Computed values

Compound	System	Theory	Remark	Result
the gas-phase dissociative ionization e⁻ + HfCl2Br2 → HfClBr2⁺ + Cl + 2 e⁻	-	r²SCAN-D4//ωB97X-D3(BJ)	not checked against measurements	0 K thermochemical limit for the reaction 12.88 eV
aqueous cleavage of the Si-O bond of Si(CH3)3-OSiH3 (a cluster model of a low-k organosilicate) by HO2⁻ (keeping its O-O bond)	3 further explicit waters, etchant at 1 mol/L, associative path	LC-ωPBE-D3(BJ)/SMD//B3LYP-D4	this method missed its lab check; the change with temperature is unreliable	log10 of the Eyring rate constant per bond (s⁻¹) at 80 °C and 1 M etchant 1.3